First-principles data

Within PBE0-D3(BJ)//ωB97X-D3(BJ), the gas-phase ion-pair formation e⁻ + GaH2Ph → GaH2⁺ + Ph⁻ + e⁻ (remark: not checked against measurements) is found to have a thermochemical reaction threshold ΔE(0 K) of 9.72 eV.